First-principles data

- H-covered Ru(0001) (1 ML, fcc sites), butanethiol adsorbed, 1.01 nm² supercell: r²SCAN+rVV10 minimum S(molecule)–Ru(surface) distance 3.38 Å, adsorbate net charge from Bader analysis 0.07 e